Calculated properties

CaB2C6 [P6/mmm] was studied in r2SCAN, where its formation enthalpy equals -0.22 eV per atom.
Li₅H₄F [R3m] was studied in r2SCAN, where its formation enthalpy equals -0.97 eV per atom.
Within r2SCAN+rVV10, Ti₆C₃O₄ [C2/m] is found to have a formation enthalpy of -2.22 eV per atom.
Within r2SCAN, LiRu₂Rh₂ [R3m] is found to have a formation enthalpy of -0.04 eV per atom.
Within r2SCAN, CaMg₂Cu₂ [P4/mmm] is found to have a formation enthalpy of -0.05 eV per atom.
Within r2SCAN+rVV10, TiCuZn2 [P4/mmm] is found to have a formation enthalpy of -0.14 eV per atom.
Within r2SCAN, ZrNbN₂ [R-3m] is found to have a formation enthalpy of -1.53 eV per atom.
Within r2SCAN, Cu2HgIn3 [Pmma] is found to have a formation enthalpy of -0.02 eV per atom.
Within r2SCAN, Na₂ZrTeO₆ [P2₁/c] is found to have a formation enthalpy of -2.25 eV per atom.
Within r2SCAN+U, Cs2CoO3 [Cmcm] is found to have a formation enthalpy of -1.38 eV per atom.
Ca₂Pd₂Be [Immm] was studied in r2SCAN, where its formation enthalpy equals -0.57 eV per atom.
ScMg₃ [Fm-3m] was studied in r2SCAN, where its formation enthalpy equals -0.03 eV per atom.
SrHgSn2O6 [R32] was studied in r2SCAN, where its formation enthalpy equals -1.83 eV per atom.
K₄CaZnTe₄ [I222] was studied in r2SCAN, where its formation enthalpy equals -1.23 eV per atom.
Ca2NI [R-3m] was studied in r2SCAN+rVV10, where its formation enthalpy equals -1.42 eV per atom.
Within r2SCAN+rVV10, KTlGe [P4₂/mmc] is found to have a formation enthalpy of 0.12 eV per atom.